Computed values

[rev-vdW-DF2] Ni(CH3C(O)CHC(CH2)O)(acac) adsorbed on Ni/Si-terminated NiSi(010) (axes b < a < c), acac: acetylacetonate: d_max(C-O) within the adsorbate = 1.33 Å, d_max(Ni-O) within the adsorbate = 2.01 Å
[rev-vdW-DF2] Ta(NH3)Cp(CO)4 adsorbed on N-terminated ε-TaN(10-11): d_max(C-O) within the adsorbate = 1.42 Å, d(Ta–N) in the adsorbate = 2.28 Å
[rev-vdW-DF2] Cu(acac) adsorbed on Al/Cu-terminated η2-CuAl(001) (axes b < c < a), acac: acetylacetonate: d_max(C-O) within the adsorbate = 1.45 Å